Calculated properties

amorphous indium-gallium oxide (3:1 In:Ga), Ga atom (bonded to 5 O at 1.87 to 2.04 Å), quenched, defect-free, sample ID 7; HSE06 on r2SCAN geometries (remark: such values missed their lab check; a learned potential made the glass); quadrupole coupling C_Q of ⁷¹Ga 21.9 MHz
one Ir solute atom at a top-plane substitutional site of the Mo(321) stepped surface; rev-vdW-DF2; height of Ir above the clean surface's top atoms -0.08 Å; displacement of Ir from the lattice site 0.09 Å; distance from Ir to the nearest Mo 2.54 Å; Bader charge of Ir -1.07 e; largest displacement of a host atom 0.09 Å
clean MgO(100) surface, surface O atom (bonded to 5 Mg, and to Si of the adsorbate; 0.2 Å above the adsorbate-free surface's top heavy atom) beside intact adsorbed SiH2(NHtBu)2, surface concentration Γ = 0.71 nm⁻²; r2SCAN on r2SCAN+rVV10 geometries; Bader charge of O (ground state) -1.69 e; Bader charge of O (with the core hole, counting its charge) -0.98 e
CH₂CCH on Al/Cu-terminated η2-CuAl(001) (axis setting b < c < a); optB88-vdW//rev-vdW-DF2 (remark: the same calculation in rev-vdW-DF2 missed its lab check); formation energy (against CH4(g) and H2(g)) 3.22 eV
bare Ge(100), with buckled dimers (p(2×2)), N atom (bonded to 2 H and N, and to Ge of the surface) of intact adsorbed N2H4, coverage 0.78 per nm²; PBEsol ΔSCF on r2SCAN+rVV10 geometries (remark: not checked against measurements); core-level N 1s binding-energy shift (relative to N bonded to 2 H and N in gaseous N2H4) 0.39 eV
a shorted capacitor of polar (Pca21) Hf0.5Zr0.5O2 (111) between Rh(111) electrodes, 6 cation planes thick, ordered alloy, fcc Rh strained to fit the film, abrupt single-domain model, polarization counted from cubic fluorite, with 1/2 O removed for each outermost cation at its top interface; LDA on r2SCAN+rVV10 geometries (remark: not checked against measurements; such voltages were far off in lab checks, mostly with the wrong sign); built-in voltage (top electron barrier minus bottom, at zero displacement field) -0.21 V
amorphous gallium-zinc oxide (5:1 Ga:Zn), Ga atom (bonded to 4 O; to 5 O without the defect; 2.39 Å from the defect) at an O vacancy (charge 0; the missing O was bonded to 3 Ga; nearest metals Ga at 1.5 Å, Ga at 1.7 Å, Ga at 2.4 Å, Ga at 3.1 Å and Ga at 3.4 Å); LAK on r2SCAN geometries (remark: such values missed their lab check; a learned potential made the glass); quadrupole coupling C_Q of ⁷¹Ga -25.8 MHz
gas-phase dissociation MnCp(CO)(CNMe) → MnCp(CO) + CNMe, CNMe: methyl isocyanide; ωB97M-V//ωB97X-D3(BJ) (remark: not checked against measurements; a ground state's spin is unsure); bond dissociation energy at 0 K 1.04 eV